{"formula": "Th2Ni4ZnSi3", "sg": "P-4m2, no. 115", "xc": "DFT-r2SCAN", "real part of the relative permittivity at 633 nm": 1.9, "absorptive part ε_2 of the complex permittivity for 633 nm light": 19}
{"formula": "K2Ag2Au", "sg": "Immm", "xc": "DFT-r2SCAN", "width of the hyperbolic region [eV]": 1.48, "mean ε2 over 800–2500 nm (interband only, no Drude term)": 11}